DFT results

We ran r2SCAN + transition-state theory on hydrogen interstitial (H_i) in a-In-Sn-Zn-O with In:Sn:Zn = 1:1:1 (mean over samples) (remark: a learned potential made the glass; the activation energy is too high, to judge by measurements on In-Ga-Zn oxides) and found that its log10 of the defect's diffusivity in cm²/s (at 100 °C, Fermi level at the conduction band minimum, with trapping at charge -1) is -18.6, its log10 of the defect's diffusivity in cm²/s (at 200 °C, Fermi level at the conduction band minimum, with trapping at charge -1) is -15.1, its log10 of the defect's diffusivity in cm²/s (at 300 °C, Fermi level at the conduction band minimum, with trapping at charge -1) is -12.8 and its log10 of the defect's diffusivity in cm²/s (at 400 °C, Fermi level at the conduction band minimum, with trapping at charge -1) is -11.2.